| crystal | case | theory | remark | quadrupole interaction constant C_Q of the ⁷¹Ga nucleus [MHz] |
|---|---|---|---|---|
| amorphous InGaZnO₄ | Ga atom (bonded to 4 O at 1.84 to 1.92 Å), defect-free, melt-quenched sample 8 | LAK on r2SCAN geometries | such values missed their lab check; a learned potential made the glass | 20.5 |